According to DFT-HSE06, ordered Mg0.25Hg0.5Cd0.25Se [I-42m] has a birefringence at 248 nm on HSE06's bands of 0.215 and a refractive index at 248 nm on HSE06's bands of 2.46.